{"compound": "shorted MFM stack of CoAl(110)/o-ZrO2(001) (Pca21)/CoAl(110)", "system": "8 cation planes thick, CsCl-type CoAl strained to fit the film, abrupt single-domain model, polarization counted from cubic fluorite, polarized from bottom to top, with one O moved from the film's outermost layer into the electrode at the bottom interface, one per 80 Å², neutral cell, planes counted from the interface that the polarization points away from", "method": "r²SCAN+rVV10", "remark": "not checked against measurements; the electrode is strained by up to 6.5%", "mean cation Bader charge in cation plane 1 [e]": 2.50, "mean cation Bader charge in cation plane 2 [e]": 2.67, "mean cation Bader charge in cation plane 3 [e]": 2.68, "mean cation Bader charge in cation plane 4 [e]": 2.68, "mean cation Bader charge in cation plane 5 [e]": 2.68, "mean cation Bader charge in cation plane 6 [e]": 2.68}
{"compound": "Ag/o-Hf0.5Zr0.5O2/Ag stack in short circuit ((001)-oriented Pca2_1 film, (110)-oriented metal)", "system": "8 cation planes thick, ordered alloy, fcc Ag strained to fit the film, abrupt single-domain model, polarization counted from cubic fluorite, planes counted from the interface that the polarization points away from", "method": "r²SCAN+rVV10", "remark": "not checked against measurements; the electrode is strained by up to 6.8%; an electrode reconstructed", "mean cation Bader charge in cation plane 1 [e]": 2.60, "mean cation Bader charge in cation plane 2 [e]": 2.66, "mean cation Bader charge in cation plane 3 [e]": 2.67, "mean cation Bader charge in cation plane 4 [e]": 2.67, "mean cation Bader charge in cation plane 5 [e]": 2.67, "mean cation Bader charge in cation plane 6 [e]": 2.68}